Calculated properties

orthorhombic B4 Ir1 Pt1 (space group #25) by DFT-PBEsol → electronic DOS in a window of about ±0.4 eV centered on the Fermi energy 0.330 states/eV per atom, formation energy referenced to the Pmmn phases of IrB2 and PtB2 18.24 meV/atom
MgSc2In (space group C2/m) by WC → electronic DOS in a window of about ±0.4 eV centered on the Fermi energy 0.894 states/eV per atom